At the MS-PBEl level, the (010) surface of HT-PtTiGe (space group Pnma, #62) (7.7 Å thick film) shows a calculated band-gap energy of 0.00 eV.
According to r2SCAN, the (100) surface of Ga2InZnBa (space group Imm2, #44) (11.3 Å thick film) has a mean nearest-neighbour distance of 2.831 Å, a slab thickness between the outermost nuclei of 9.573 Å and a separation of the closest pair of atoms of 2.602 Å.
According to HISS, the (010) surface of AgRb2Cl7 (space group C2/m, #12) (10.3 Å thick film) has a calculated E_g^dir of 2.172 eV.
At the AM05 level, an yttrium atom occupying a lanthanum lattice site (15-fold site) in AlLa3O (space group Cmcm, #63) (substitution level 1/18) (remark: doubtful: it includes the strain energy of another functional's geometry) shows a substitution energy of -0.25 eV.
At the vdW-DF3-opt1 level, NbHf2CN2 (space group I4mm, #107) shows a mean density of states in a window of roughly ±0.2 eV centred on E_F of 0.301 states/eV per atom.
According to OFR2, an arsenic atom occupying an iridium lattice site in pyrite-type IrO2 (substitution level 1/16) has a mean density of states in a window of roughly ±0.4 eV centred on E_F of 0.558 states/eV per atom.
At the HLE17 level, AlCoLa2O6 (space group R-3, #148) shows a calculated energy separation between the highest filled and lowest empty states of 1.569 eV.
According to HSE03, neutral antisite niobium on the tungsten sublattice in WVNb2C3 (space group R3m, #160) (28-atom simulation cell) has a mean density of states in a window of roughly ±0.4 eV centred on E_F of 0.284 states/eV per atom.
At the TASK level, MnV2Br6 (space group C2/m, #12) (remark: not the ground state) shows a largest on-site spin moment of 4.551 μB.
At the PBEsol level, In4AgCu3Zr4Mg4 (space group P-43m, #215) shows a formation energy from the elements of -0.13 eV atom⁻¹.
At the HSE06 level, a vanadium atom occupying a zirconium lattice site in Zr2N2O (space group Immm, #71) (+3% biaxial strain in the (100) plane (indexed on the ordered cell), 25% V doping) shows a net spin magnetic moment per cell of 1 μB and a largest on-site spin moment of 0.740 μB.
At the PBEsol level, a zinc atom occupying an aluminum lattice site (next to 8 Al, 2 Nb, 1 Ta and 1 W) in Al9WNbTa (space group Fmm2, #42) (substitution level 1/27) shows a substitution energy of -0.14 eV.